| compound | symmetry | system | functional | VBM depth below vacuum [eV] | expt. |
|---|---|---|---|---|---|
| layered hexagonal aluminum nitride(11-20) surface | - | 5.0 Å film | HSE06 | 5.79 | AlN (P63mc): ionisation energy 9.5 eV (air-exposed epitaxial film, unchanged after sputter and anneal, synchrotron ARUPS) |
| CdTiCl6 | C2 | sheet, 2 layers | LDA | 7.93 | - |
| KLaTi2O6(100) surface | I-42m, tetragonal | 8.2 Å film | PBEsol | 6.14 | - |
| chalcopyrite copper aluminum ditelluride(110) surface | - | 6.5 Å film | PBEsol+D3 | 5.13 | - |
| orthorhombic Ag2SO4 | Fddd | (001) surface, 15.3 Å film | LAK | 6.42 | - |
| aluminum monoxycarbide(11-20) surface | P-6m2, hexagonal | 5.1 Å film | PBE | 4.81 | - |
| Na3AlGeSe | Ima2 | (010) surface, 13.8 Å film | RPBE+D3 | 2.54 | - |
| MnP2GeSe6 | - | neutral Ge-on-P antisite in a sheet, 30-atom cell | HSE06 | 5.87 | - |